Calculated properties

vanadium(III) oxychloride, S_Cl in a sheet, doped with 25% sulfur by DFT-PBE (remark: doubtful) -> work function 5.31 eV
rocksalt zirconium nitride(001) surface (space group Fm-3m), slab thickness = 18.2 Å by optB88-vdW -> work function 2.59 eV; vs measured: ZrN (Fm-3m): work function = 3.9 eV
Co3Pd (space group Imm2), (100) surface, 7.7 Å film by DFT (LDA) -> work function 4.43 eV
MnFe6(100) surface (space group C2/m), slab thickness = 13.1 Å by DFT-r2SCAN -> work function 4.28 eV
TiTaNbC3(010) surface (space group Imm2), slab thickness = 8.9 Å by DFT-PBE -> work function 3.65 eV
Pb3S2Se(11-20) surface (space group P-3m1), slab thickness = 6.3 Å by rev-vdW-DF2 -> work function 4.17 eV
antimony trisulfide, Cd_Sb (5-fold site) in a sheet, doped with 25% cadmium by SCAN (remark: doubtful) -> work function 5.37 eV
TiSi, (010) film, about 8 Å thick, with W for the outermost Ti by DFT-PBE -> work function 4.27 eV
Li2AuGa(110) surface (space group F-43m), slab thickness = 8.7 Å by AM05 -> work function 3.62 eV
AgFeAs (space group P4/nmm), (001) surface, 6.1 Å film by DFT (LDA) (remark: doubtful) -> work function 3.93 eV
IrNiGeSi (space group Pmm2), (110) surface, 9.1 Å film by DFT-PBEsol -> work function 4.88 eV
dhcp aluminum(0001) surface, slab thickness = 7.1 Å by SCAN -> work function 3.85 eV; vs measured: Al (phase not stated): work function = 4.2 eV (value at 0 K)
hcp Ni (space group P63/mmc), (0001) surface, 16.1 Å film by DFT-PBEsol -> work function 5.24 eV; vs measured: Ni (Fm-3m): work function = 5.15 eV (clean metal electrode)
niobium diarsenide(100) surface (space group C2/m), slab thickness = 16.4 Å by DFT-r2SCAN -> work function 4.86 eV
NbAsP(100) surface (space group C2/m), slab thickness = 12.1 Å by DFT-PBE -> work function 4.58 eV
CaAg (space group Cmcm), (010) surface, 17.1 Å film by DFT (LDA) -> work function 1.90 eV